Calculated properties

Task: estimate the rev-vdW-DF2 result for W3MoS4Te4 [P3m1] (+1% biaxial strain in the (0001) plane).
Answer: strain normal to the (0001) plane -0.549 %